First-principles data

- C<sub>21</sub>H<sub>15</sub>ClO<sub>2</sub>S [P-1, triclinic]: r2SCAN+rVV10 nearest neighbours (C–H) 1.08 Å, nearest neighbours (C–O) 1.36 Å, nearest neighbours (C–C) 1.38 Å, nearest neighbours (O–S) 1.49 Å, nearest neighbours (C–Cl) 1.74 Å
- K3Tl2US6 [P-1, #2]: r2SCAN+rVV10 nearest neighbours (U–S) 2.53 Å, nearest neighbours (Tl–S) 2.78 Å, nearest neighbours (K–S) 3.06 Å
- Cs<sub>6</sub>NiSi<sub>2</sub>S<sub>8</sub> [P-1, triclinic]: r2SCAN+rVV10 nearest neighbours (Si–S) 2.10 Å, nearest neighbours (Ni–S) 2.22 Å, nearest neighbours (Cs–S) 3.32 Å, nearest neighbours (Cs–Ni) 3.44 Å
- ZnIn<sub>2</sub>Se<sub>2</sub>S<sub>2</sub> [P1, triclinic]: r2SCAN+rVV10 nearest neighbours (Zn–S) 2.34 Å, nearest neighbours (Zn–Se) 2.46 Å, nearest neighbours (In–S) 2.48 Å
- C<sub>14</sub>H<sub>9</sub>IN<sub>4</sub>O<sub>2</sub> [P-1, triclinic]: r2SCAN+rVV10 nearest neighbours (C–H) 1.08 Å, nearest neighbours (O–N) 1.23 Å, nearest neighbours (N–N) 1.29 Å, nearest neighbours (C–N) 1.35 Å, nearest neighbours (C–C) 1.38 Å, nearest neighbours (C–I) 2.11 Å
- hannebachite (Ca<sub>2</sub>(SO<sub>3</sub>)<sub>2</sub>·H<sub>2</sub>O): r²SCAN nearest neighbours (H–O) 0.98 Å, nearest neighbours (S–O) 1.52 Å, nearest neighbours (Ca–O) 2.30 Å
- Na<sub>2</sub>CoCl<sub>2</sub>F<sub>2</sub> [C2/m, monoclinic]: r2SCAN+U nearest neighbours (Co–F) 1.97 Å, nearest neighbours (Na–F) 2.25 Å, nearest neighbours (Co–Cl) 2.51 Å
- CaEuAu<sub>2</sub>Sb<sub>2</sub> [P3m1, trigonal]: r2SCAN+rVV10 nearest neighbours (Au–Sb) 2.71 Å, nearest neighbours (Ca–Au) 3.17 Å, nearest neighbours (Eu–Au) 3.29 Å
- KAg<sub>2</sub>PSeS<sub>3</sub> [Cm, monoclinic]: r²SCAN nearest neighbours (P–S) 2.05 Å, nearest neighbours (P–Se) 2.23 Å, nearest neighbours (Ag–S) 2.57 Å, nearest neighbours (K–S) 3.20 Å
- Ca<sub>3</sub>NiGa<sub>3</sub> [C2/m, monoclinic]: r²SCAN nearest neighbours (Ni–Ga) 2.37 Å, nearest neighbours (Ga–Ga) 2.67 Å, nearest neighbours (Ca–Ga) 3.08 Å
- PbGdCuS<sub>3</sub> [Cmcm, orthorhombic]: r²SCAN nearest neighbours (Cu–S) 2.32 Å, nearest neighbours (Gd–S) 2.76 Å, nearest neighbours (Pb–S) 3.04 Å
- K<sub>3</sub>Tl<sub>3</sub>VBr<sub>8</sub> [R-3m, rhombohedral]: r2SCAN+U+rVV10 nearest neighbours (V–Br) 2.70 Å, nearest neighbours (K–Br) 3.21 Å, nearest neighbours (Tl–Br) 3.28 Å
- Ca<sub>5</sub>Ni<sub>2</sub>As [I4/mcm, tetragonal]: r²SCAN nearest neighbours (Ni–Ni) 2.25 Å, nearest neighbours (Ca–Ni) 2.97 Å, nearest neighbours (Ca–As) 3.18 Å
- CsTl2CdCl5 [I4/mcm]: r2SCAN+rVV10 nearest neighbours (Cd–Cl) 2.46 Å, nearest neighbours (Tl–Cl) 3.11 Å, nearest neighbours (Cs–Cl) 3.54 Å
- BiZrO<sub>4</sub> [Cmmm, orthorhombic]: r²SCAN nearest neighbours (Zr–O) 2.11 Å, nearest neighbours (Bi–O) 2.21 Å
- K<sub>3</sub>Ac(PO<sub>4</sub>)<sub>2</sub> [P2<sub>1</sub>/m, monoclinic]: r²SCAN nearest neighbours (P–O) 1.52 Å, nearest neighbours (Ac–O) 2.48 Å, nearest neighbours (K–O) 2.68 Å